H–Si(100)(2×1) with one Si–H bond per dimer atom, Mn atom (in C7H9Mn; bonded to 5 C, and to Si of the surface) of the adsorbed product of the step Si-H* + Mn(EtCp)2 → Si-Mn(EtCp)* + EtCpH, adsorbed at a surface density of 0.85 × 10¹⁴ per cm²
functional: r2SCAN ΔSCF on r2SCAN+rVV10 geometries
remark: its lab check passed, but had no case like this; its calibration, in a metal, may not carry over; the product may have lower forms; less sure, as electrons probably drifted into a level that the hole pulls down; about the mean of a spin-split line; less sure for a transition metal in a compound
binding energy E_b of the manganese 2p3/2 level with respect to the vacuum level of the surface without adsorbates (calibrated to one measured line): 645.40 eV